Calculated properties

Crystal	Space group	Case	Functional	Remark	Result	experiment
Hf$_2$Si$_2$PI	#99	neutral vacant Hf site (next to 4 I and 4 Si), 24 atoms per supercell	r²SCAN	-	N(E) within ~0.4 eV of E$_F$ 0.301 states/eV per atom	-
cinnabar (HgS)	P3221	Sb substituting for S, 1 in 12	r²SCAN	-	substitutional energy 1.34 eV	-
ordered In$_{0.5}$Ga$_{0.5}$P	#8	-	GGA-PBE	-	incompressibility 67 GPa	-
SnNi$_3$	#194	(0001) surface plane, d$_{slab}$ = 10.6 Å	GGA-PBEsol	doubtful: it includes the strain energy of another functional's geometry	surface energy σ 1.71 J m⁻²	-
InBi	P4/nmm	-	TPSS	-	N(E) within ~0.4 eV of E$_F$ 0.398 states/eV per atom	-
HP3-SiS$_2$	-	(110) surface plane, d$_{slab}$ = 5.7 Å	PBE+D3(BJ)	doubtful: it includes the strain energy of another functional's geometry	surface energy σ 0.80 J m⁻²	-
HfZrO4	Pc	(010) surface, 5.0 Å film	DFT-LDA	-	ionization potential (IP) 7.38 eV	-
InGa$_2$As$_2$Bi	#156	(11$\bar{2}$0) surface plane, d$_{slab}$ = 6.4 Å	GGA-PBE	-	surface energy σ 0.33 J m⁻²	-
Bi$_2$YO$_4$Cl	#123	Sn dopant on a Bi site, 1 in every 8 substituted	r²SCAN	-	total magnetic moment per cell 1 μB; maximum spin magnetic moment on a single atom 0.411 μB	-
VTiZrN$_3$	#156	-	r²SCAN	-	wavenumber of the lowest-lying optical phonon at the Brillouin zone centre (negative if imaginary) 159.5 cm⁻¹	-
Hf$_3$ScN	#63	-	PET-OMat-S (machine-learned potential)	-	mean atomic volume 18.5 A^3/atom	-
ordered In$_{0.5}$Al$_{0.5}$As$_{0.5}$Sb$_{0.5}$	#156	(11$\bar{2}$0) surface plane, d$_{slab}$ = 6.5 Å	GGA-PBEsol	-	mean distance to the closest neighbouring atom 2.541 Å; film thickness t from the outermost nuclear positions 4.871 Å; separation of the closest pair of atoms 2.421 Å	-
ThY	#123	-	GGA-PBEsol	-	incompressibility 51 GPa	-
Sb$_2$Se$_3$	#62	two-dimensional crystal, 2L	HSE06@PBE	-	calculated minimum direct energy gap 1.337 eV	bulk Sb2Se3 (orthorhombic, Pnma): smallest direct gap = 1.17 eV (298 K)
ordered Ge$_{0.5}$Si$_{2.5}$C	#25	neutral vacant Si site (site 5 of 5), 32 atoms per supercell	GFN1-xTB (tight binding)	-	N(E) within ~0.4 eV of E$_F$ 0.260 states/eV per atom	-
Al$_2$Nb$_3$TiC$_2$	#156	neutral vacant Al site (next to 6 Al and 6 Nb), 32-atom simulation cell, with respect to the elemental phases	GGA-PBE	-	E$_{form}$ 3.24 eV	-